Calculations on RuO4 adsorbed on a full inhibitor layer of butyl(dimethylamino)dimethylsilane (bound by SiMe2(nBu)(NMe2) → SiC8H20N* + ½ H2; 1.3 per nm²), less one molecule per cell, on Cu(111) (clean surface) (1.48 nm² cell) with r2SCAN+rVV10 (remark: a better pose may have been missed) yield a shortest distance from the molecule's O to the surface's Cu of 1.97 Å, a height of the precursor's Ru above the undisturbed layer's top heavy atom of -2.2 Å and a net Bader charge of the adsorbed molecule of -2.07 e.